First-principles data

Compound  Space group  System  Functional  Remark  Result
Al3Zr4  P6/mmm, #191  Al-rich by 0.2 at.%  PBEsol + dilute-defect thermodynamics  the same calculation in r2SCAN missed its lab check on diffusion in compounds  c-axis effective activation energy for diffusion mediated by Zr vacancies at 300 °C, E_f + Em 1.90 eV
ZrSi2  Cmcm, #63  Si-rich by 0.2 at.%  PBEsol + dilute-defect thermodynamics  the same calculation in r2SCAN missed its lab check on diffusion in compounds; a lower path may exist  c-axis effective activation energy for diffusion mediated by Zr vacancies at 300 °C, E_f + Em 5.36 eV; effective activation energy for divacancy-mediated diffusion along the c axis at 300 °C (formation + migration) 4.31 eV; effective activation energy of Zr interstitial diffusion along the c axis at 300 °C (formation + migration) 7.97 eV